* KNa$_{2}$Pb$_{2}$Cl$_{8}$ (P$\bar{1}$, no. 2): r²SCAN mean distance from Na to its 6 nearest neighbours 2.932 Å
* NaLi$_{2}$Sc$_{6}$Nb$_{3}$N$_{12}$ (Fmm2, no. 42): HSE mean distance from Na to its 6 nearest neighbours 2.346 Å
* NaLiMgZrSe$_{4}$ (P2/m, no. 10): GGA-PBEsol mean distance from Na to its 6 nearest neighbours 2.868 Å, mean distance from Li to its 6 nearest neighbours 2.858 Å